DFT results

Task: estimate the r2SCAN result for As$_2$CsH$_2$O$_8$Sc [P-1, No. 2].
Answer: band gap pressure coefficient 75.2 meV/GPa, computed ∂E$_g$/∂(ln V) -3.30 eV, computed hydrostatic deformation potential of the lowest direct gap (dE/d ln V) -3.58 eV and bulk modulus (K) 43.9 GPa

Task: estimate the r2SCAN result for CaY3 [P-6m2].
Answer: number of 4d electrons per yttrium atom in filled states 2.1 and mean energy of the filled yttrium 4d states measured from the Fermi level -0.91 eV